{"compound": "aqueous WO2(OH)-OWO2OH + HCl reaction (W–O cleavage, WO3 cluster model)", "system": "pathway via initial coordination of the entering group to the metal, an alternative to the lowest one located, 3 additional explicit waters, preassembled etchant at 1 mol/L", "method": "r2SCAN-D4/SMD//B3LYP-D4", "remark": "this method missed its lab check; the metal has fewer neighbors than in many solids, so may react far more easily than its film; the metal may hold too few waters; ωB97M-V's barriers on metals are below measured ones; forms with a further bridge, which can be much lower, were left out", "effective activation Gibbs energy at 25 °C (maximum rise above the lowest preceding minimum, reactants included) [kJ mol⁻¹]": 49.0}
{"compound": "water-phase oxidation of Ge-H in the SiGe model cluster Ge(SiH3)3-H by H2O2 with HF", "system": "extra explicit H2O: 3, etchant: 1 M and preassociated, oxidation: single-step", "method": "ωB97M-V/SMD//B3LYP-D4", "remark": "this method missed its lab check; B3LYP-D4 and ωB97M-V disagree, so the saddle may be misplaced; probably too high, as this functional overestimates saddles with a long O-O bond; ωB97M-V's barriers for Ge and SiGe are far above those from measured etch rates", "effective activation Gibbs energy at 25 °C (maximum rise above the lowest preceding minimum, reactants included) [kJ mol⁻¹]": 146.5, "log10 of the Eyring rate constant per bond (s⁻¹) at 25 °C and 1 M preassociated etchant": -12.9}
{"compound": "wet-chemical oxidation of the Ge-H bond in Ge(GeH3)3-H (cluster model for Ge) with an aqueous H2SO5 solution", "system": "extra explicit H2O: 3, etchant: 1 M and preassociated, oxidation: single-step", "method": "LC-ωPBE-D3(BJ)/SMD//B3LYP-D4", "remark": "this method missed its lab check; B3LYP-D4 and ωB97M-V disagree, so the saddle may be misplaced; ωB97M-V's barriers for Ge and SiGe are far above those from measured etch rates", "effective activation Gibbs energy at 25 °C (maximum rise above the lowest preceding minimum, reactants included) [kJ mol⁻¹]": 126.0, "log10 of the Eyring rate constant per bond (s⁻¹) at 25 °C and 1 M preassociated etchant": -9.3}
{"compound": "breaking in water of the molybdenum–oxygen bond of MoO2(OH)-OMoO2OH, a cluster mimicking MoO3, by NH2OH binding through its own oxygen", "system": "3 additional explicit H₂O, etchant at 1 mol L⁻¹, path starting with binding of the new group at the metal center", "method": "ωB97M-V/C-PCM//B3LYP-D4", "remark": "this method missed its lab check; the metal has fewer neighbors than in many solids, so may react far more easily than its film; the metal may hold too few waters; ωB97M-V's barriers on metals are below measured ones; forms with a further bridge, which can be much lower, were left out", "effective activation Gibbs energy at 25 °C (maximum rise above the lowest preceding minimum, reactants included) [kJ mol⁻¹]": 41.5, "log10 of the pseudo-first-order Eyring rate constant per bond in s⁻¹ at 25 °C and 1 mol/L etchant": 5.5}
{"compound": "the aqueous cleavage of the Ge-Si bond of GeH2(OH)-SiH3 (a cluster model of SiGe) by NH2O⁻", "system": "3 further explicit waters, etchant at 1 mol/L, an alternative to the lowest path found, direct path with no adduct", "method": "ωB97M-V/C-PCM//B3LYP-D4", "remark": "this method missed its lab check; rough, as a constrained structure stands in for a saddle; ωB97M-V's barriers for Ge and SiGe are far above those from measured etch rates", "effective activation Gibbs energy at 25 °C (maximum rise above the lowest preceding minimum, reactants included) [kJ mol⁻¹]": 85.4}
{"compound": "HF-assisted aqueous peroxyacetic acid oxidation of Si-H in the Si(SiH3)2(OH)-H model cluster of silicon", "system": "+3 explicit H2O, [preassociated etchant] = 1 M, stepwise oxidation", "method": "ωB97M-V/SMD//B3LYP-D4", "remark": "this method missed its lab check", "effective activation Gibbs energy at 25 °C (maximum rise above the lowest preceding minimum, reactants included) [kJ mol⁻¹]": 107.7, "log10 of the Eyring rate constant per bond (s⁻¹) at 25 °C and 1 M preassociated etchant": -6.1}
{"compound": "peracetic acid oxidation of the Si-H bond of SiH(OH)2-H in water", "system": "microsolvated by 3 additional H2O, c(etchant) = 1 mol/L, oxidation in multiple steps", "method": "r2SCAN-D4/SMD//B3LYP-D4", "remark": "this method missed its lab check", "effective activation Gibbs energy at 25 °C (maximum rise above the lowest preceding minimum, reactants included) [kJ mol⁻¹]": 54.9, "log10 of the pseudo-first-order Eyring rate constant per bond in s⁻¹ at 25 °C and 1 mol/L etchant": 3.2}
{"compound": "aqueous Si(OH)3-OSiH3 + H3PO4 reaction (Si–O cleavage, SiO2 cluster model)", "system": "1 additional explicit water molecule(s), etchant 1 mol/L, associative pathway", "method": "ωB97M-V/SMD//B3LYP-D4", "remark": "this method missed its lab check", "effective activation Gibbs energy at 25 °C (maximum rise above the lowest preceding minimum, reactants included) [kJ mol⁻¹]": 76.8, "log10 of the pseudo-first-order Eyring rate constant per bond in s⁻¹ at 25 °C and 1 mol/L etchant": -0.7, "log_10 of the second-order transition-state theory rate constant per bond in M⁻¹ s⁻¹ (25 °C, dilute limit)": -0.7}
{"compound": "aqueous-phase rupture of the Ta–N linkage in TaO(OH)2-NHTaO(OH)2, a molecular model of surface-oxidised tantalum nitride, by water alone", "system": "hydrolysis in pure water, 3 additional explicit water molecules", "method": "r2SCAN-D4/SMD//B3LYP-D4", "remark": "this method missed its lab check; the metal has fewer neighbors than in many solids, so may react far more easily than its film; the metal may hold too few waters; ωB97M-V's barriers on metals are below measured ones; forms with a further bridge, which can be much lower, were left out", "effective activation Gibbs energy at 25 °C (maximum rise above the lowest preceding minimum, reactants included) [kJ mol⁻¹]": 44.7, "log10 of the Eyring rate constant per bond (s⁻¹) in pure water at 25 °C": 5.0}
{"compound": "Hf–O rupture in Hf(OH)3–OZr(OH)3 by H3O⁺-accompanied HF in aqueous medium (cluster model, doped or mixed HfO2)", "system": "pathway via initial coordination of the entering group to the metal, an alternative to the lowest one located, 3 additional explicit waters, preassembled etchant at 1 mol/L", "method": "ωB97M-V/C-PCM//B3LYP-D4", "remark": "this method missed its lab check; the metal has fewer neighbors than in many solids, so may react far more easily than its film; the metal may hold too few waters; ωB97M-V's barriers on metals are below measured ones; forms with a further bridge, which can be much lower, were left out", "effective activation Gibbs energy at 25 °C (maximum rise above the lowest preceding minimum, reactants included) [kJ mol⁻¹]": 71.5}
{"compound": "aqueous-phase oxidation of the Ge-Ge bond of GeH2(OH)-GeH3 (Ge cluster model) by H2O2 + HCl", "system": "+3 explicit H2O, [preassociated etchant] = 1 M, stepwise oxidation", "method": "r2SCAN-D4/SMD//B3LYP-D4", "remark": "this method missed its lab check; ωB97M-V's barriers for Ge and SiGe are far above those from measured etch rates", "ΔG‡(25 °C, largest rise from reactants or any earlier minimum, incl. off-path) [kJ mol⁻¹]": 68.1, "log10 of the Eyring rate constant per bond (s⁻¹) at 25 °C and 1 M preassociated etchant": 0.9}
{"compound": "Si–Si bond scission by HF2⁻ in water for the silicon model cluster Si(OH)3–Si(SiH3)3", "system": "plus 3 explicit H2O, etchant conc. 1 M, proceeding associatively", "method": "PBE0-D3(BJ)/SMD//B3LYP-D4", "remark": "this method missed its lab check", "effective activation Gibbs energy at 25 °C (maximum rise above the lowest preceding minimum, reactants included) [kJ mol⁻¹]": 50.6, "log10 of the pseudo-first-order Eyring rate constant per bond in s⁻¹ at 25 °C and 1 mol/L etchant": 3.9}
{"compound": "aqueous etch step in which water, assisted by H3PO4, cleaves the Si-Si bond of the Si cluster model SiHF2-SiH3", "system": "plus 3 explicit H2O, etchant conc. 1 M, proceeding associatively", "method": "ωB97M-V/C-PCM//B3LYP-D4", "remark": "this method missed its lab check", "effective activation Gibbs energy at 25 °C (maximum rise above the lowest preceding minimum, reactants included) [kJ mol⁻¹]": 110.9, "log10 of the pseudo-first-order Eyring rate constant per bond in s⁻¹ at 25 °C and 1 mol/L etchant": -6.6}
{"compound": "Si–Si bond scission by NH2O⁻ in water for the silicon model cluster SiF3–SiH3", "system": "plus 3 explicit H2O, etchant conc. 1 M, proceeding associatively", "method": "DLPNO-CCSD(T)/CBS//B3LYP-D4 plus ωB97M-V/SMD solvation", "remark": "this method missed its lab check", "effective activation Gibbs energy at 25 °C (maximum rise above the lowest preceding minimum, reactants included) [kJ mol⁻¹]": 52.7, "log10 of the pseudo-first-order Eyring rate constant per bond in s⁻¹ at 25 °C and 1 mol/L etchant": 3.6}
{"compound": "aqueous cleavage of the Si-O bond of SiF-O at a corner of the prism Si6O9, on the edge between its two triangles, whose other corners bear H (a cluster model of SiO2) by water", "system": "3 additional explicit water molecules, pure water, associative pathway, not the lowest one found", "method": "LC-ωPBE-D3(BJ)/SMD//B3LYP-D4", "remark": "this method missed its lab check", "effective activation Gibbs energy at 25 °C (maximum rise above the lowest preceding minimum, reactants included) [kJ mol⁻¹]": 59.6}
{"compound": "the aqueous oxidation of the Cd-S bond of Cd(OH)(H2O)2-SH (a cluster model of CdS) by H2O2", "system": "3 further explicit waters, etchant at 1 mol/L, a second alternative to the lowest path found, multistep oxidation", "method": "ωB97M-V/SMD//B3LYP-D4", "remark": "this method missed its lab check; a structure keeps a stray imaginary mode; probably too high, as this functional overestimates saddles with a long O-O bond; the metal has fewer neighbors than in many solids, so may react far more easily than its film; the metal may hold too few waters; ωB97M-V's barriers on metals are below measured ones", "effective activation Gibbs energy at 25 °C (maximum rise above the lowest preceding minimum, reactants included) [kJ mol⁻¹]": 135.9}